K2CuVSe4 (space group Fddd); r2SCAN+rVV10 shifted to the HSE06 gap; static refractive index n(0) 2.49; optical dielectric constant 6.20; RI at 589 nm 3.09; birefringence in the long-wavelength limit 0.271; optical birefringence at 589 nm 0.591; photon energy at which the direct absorption coefficient reaches 1 μm⁻¹ 2.15 eV
SrMgCu2Ga2 (space group P-3m1); r2SCAN; CIELAB lightness 77; redness (a*) 10; CIE 1976 b* coordinate -4; CIE 1976 a,b chroma 11